Simulation summary

Task: estimate the r²SCAN result for gamma'-MoC.
Answer: formation enthalpy -0.10 eV/atom
Experimentally, MoC (phase not stated) has a formation enthalpy of -28.5 kJ/mol (298.15 K).

Task: estimate the MACE-MPA-0 (machine-learned potential) result for Mn6IrAu (space group P-6m2).
Answer: elastic stiffness c44 50.00 GPa, ν_VRH -0.024, polycrystalline longitudinal elastic wave velocity v_l 3.376 km s⁻¹, aggregate shear-wave velocity V_S 2.415 km s⁻¹ and Debye temperature from elastic wave velocities 333.1 K